Simulation summary

Q: What does DFT (PBEsol) give for the (11-20) facet of Na2CdSTe in P3m1, trigonal (9.1 Å film)?
A: The surface energy γ is 0.35 J/m2.

Task: estimate the hybrid DFT (HSE06) result for the (111) facet of copper germanide in Pm-3m, cubic (14.8 Å film) (remark: doubtful: it includes the strain energy of another functional's geometry).
Answer: surface energy γ 0.92 J/m2

Q: What does DFT (LDA) give for the (010) surface of MgHgSe2 in Cm (8.6 Å film) (remark: doubtful: it includes the strain energy of another functional's geometry)?
A: The surface energy γ is 0.46 J/m2.

Q: What does hybrid DFT (HSE06) give for the (11-20) surface of Ca2NiCu in R3m (6.1 Å film) (remark: doubtful: it includes the strain energy of another functional's geometry)?
A: The surface energy γ is 0.79 J/m2.

Task: estimate the MACE-MPA-0 (machine-learned potential) result for the (100) facet of Ir7Rh3 in C2/m, monoclinic (13.5 Å film).
Answer: surface energy γ 2.76 J/m2

Task: estimate the PET-OMAD-S (machine-learned potential) result for the (001) facet of HfPtGe in Pnma, orthorhombic (15.3 Å film).
Answer: surface energy γ 2.08 J/m2

Task: estimate the WC result for the (110) facet of Hf5Zn3 in P4/mmm, tetragonal (11.3 Å film) (remark: doubtful: it includes the strain energy of another functional's geometry).
Answer: surface energy γ 2.22 J/m2

Task: estimate the DFT (LDA) result for the (10-11) surface of Ir in R-3m (11.7 Å film) (remark: doubtful: it includes the strain energy of another functional's geometry).
Answer: surface energy γ 2.96 J/m2

Task: estimate the DFT (PBEsol) result for the (001) facet of SrRuPb2O6 in P21/c, monoclinic (12.4 Å film).
Answer: surface energy γ 0.59 J/m2

Task: estimate the r2SCAN+D4 result for the (10-11) facet of Sr4In2Ga in R-3m, rhombohedral (4.8 Å film).
Answer: surface energy γ 0.65 J/m2

Q: What does DFT (PBEsol) give for the (100) surface of PtNi3 in I4/mmm (7.2 Å film)?
A: The surface energy γ is 2.53 J/m2.

Task: estimate the DFT (r2SCAN) result for the (100) facet of ScBiO3 in Pnma, orthorhombic (11.7 Å film).
Answer: surface energy γ 0.96 J/m2

Task: estimate the PET-OMAD-S (machine-learned potential) result for the (001) facet of BaAu2SiSe4 in I222, orthorhombic (8.2 Å film).
Answer: surface energy γ 0.23 J/m2

Task: estimate the hybrid DFT (HSE06) result for the (10-11) facet of HfCo6Si6 in P6/mmm, hexagonal (11.0 Å film) (remark: doubtful: it includes the strain energy of another functional's geometry).
Answer: surface energy γ 2.35 J/m2

Q: What does hybrid DFT (HSE06) give for the (001) facet of Au5Zn2Ga2 in C2/m, monoclinic (10.5 Å film) (remark: doubtful: it includes the strain energy of another functional's geometry)?
A: The surface energy γ is 0.54 J/m2.

Task: estimate the DFT (PBEsol) result for the (100) facet of Ti4NiGe3 in I4/mcm, tetragonal (9.7 Å film).
Answer: surface energy γ 2.20 J/m2

Q: What does MACE-MPA-0 (machine-learned potential) give for the (0001) facet of Mg2RuIn in P63/mmc, hexagonal (8.3 Å film)?
A: The surface energy γ is 0.82 J/m2.

Task: estimate the DFT (r2SCAN) result for the (110) facet of Ba3LaAg4 in P4/mmm, tetragonal (13.9 Å film).
Answer: surface energy γ 0.52 J/m2

Q: What does DFT (LDA) give for the (100) facet of Ta3Al2 in P4/mbm, tetragonal (6.9 Å film) (remark: doubtful: it includes the strain energy of another functional's geometry)?
A: The surface energy γ is 2.91 J/m2.

Q: What does HISS give for the (110) facet of IrCoGa2 in P4/mmm, tetragonal (4.2 Å film) (remark: doubtful: it includes the strain energy of another functional's geometry)?
A: The surface energy γ is 1.28 J/m2.

Q: What does DFT (PBEsol) give for the (001) facet of LaPb in I41/amd, tetragonal (5.5 Å film)?
A: The surface energy γ is 0.61 J/m2.

Task: estimate the PET-MAD-S 1.6 (machine-learned potential) result for the (100) facet of TiV2N in P4/nmm, tetragonal (7.5 Å film).
Answer: surface energy γ 2.98 J/m2

Q: What does hybrid DFT (HSE06) give for the (110) surface of Hf2CrIn in P4/mmm (11.5 Å film) (remark: doubtful: it includes the strain energy of another functional's geometry)?
A: The surface energy γ is 1.38 J/m2.

Q: What does DFT (LDA) give for the (10-11) surface of CdPbO3 in R-3 (9.3 Å film) (remark: doubtful: it includes the strain energy of another functional's geometry)?
A: The surface energy γ is 1.28 J/m2.